ZnSO4 (Pna2_1) by a search for surface states (r2SCAN) (remark: may differ on a face or cut of like energy) -> calculated total in-gap energy width of surface states 0.29 eV, calculated extent of occupied surface states into the band gap 0.29 eV, calculated extension of empty surface states into the gap from the conduction band edge 0.00 eV
LaBO3 (R-3c) by r2SCAN meta-GGA -> G 34 GPa, elastic modulus (E) 94 GPa
Ti3C2N (P-3m1) by r2SCAN meta-GGA -> density 5.04 g/cm³, formation energy with respect to competing phases 27 meV atom⁻¹, DOS at EF 0.25 per eV per atom
Mg4SnAs4 (P-43m) by r2SCAN+rVV10 -> density 3.77 g/cm³, formation energy with respect to competing phases 192 meV atom⁻¹, crystal binding energy relative to isolated atoms 2.97 eV per atom, DOS at EF 0.17 per eV per atom
rhombohedral LaAlO3 (R-3c) by HSE06 hybrid DFT -> magnetization M 0.00 μ_B/atom
PdGeTeO6 (C2), treated as non-magnetic by r2SCAN meta-GGA -> density 6.36 g/cm³, crystal binding energy relative to isolated atoms 4.10 eV per atom
Na2BaBi3ReO13 (P-3), (0001) surface by r2SCAN+rVV10 -> IE (semilocal DFT) 9.52 eV, CBM depth below vacuum (semi-local functional) 7.76 eV
NaBeN (P4/nmm), neutral nitrogen vacancy (V_N) by r2SCAN meta-GGA -> net moment change per monovacancy (ΔM_vac) 1 Bohr magnetons
Sr3La8Al16Th5O48 (I-42m), (100) slab by r2SCAN meta-GGA -> surface formation energy 1.39 J/m^2
CaCu5Al7 (Imm2) by r2SCAN meta-GGA -> chlorine adsorption energy calculated with the r²SCAN functional -1.76 eV
Ta5P4 (I4/m) by r2SCAN meta-GGA -> density 10.87 g/cm³, formation energy with respect to competing phases 158 meV atom⁻¹, crystal binding energy relative to isolated atoms 6.69 eV per atom, DOS at EF 0.30 per eV per atom
CsTi6InSnBi4 (R3m) by r2SCAN+rVV10 -> max. atomic moment 0.57 Bohr magnetons, saturation magnetization 0.01 T, magnitude of the spin polarization at the Fermi level 1 %, ferromagnetic stabilization energy relative to the lowest competing magnetic order -12 meV per magnetic atom
ZrIrSb (F-43m) by r2SCAN meta-GGA -> mean atomic volume 21.1 A^3/atom
(N2)(N2O4) (P2_1/c) by HSE06 hybrid DFT -> calculated band gap Eg 4.61 eV
CoNi2OsIr2Pt4 (P4/mmm) by r2SCAN meta-GGA (remark: the magnetic order is undecided) -> max. atomic moment 2.22 Bohr magnetons, saturation magnetization 0.00 T, magnitude of the spin polarization at the Fermi level 0.00 %, ferromagnetic stabilization energy relative to the lowest competing magnetic order -0.9 meV per magnetic atom
Mg2RhAgSb2 (P-4m2) by r2SCAN+rVV10 -> bulk modulus 83 GPa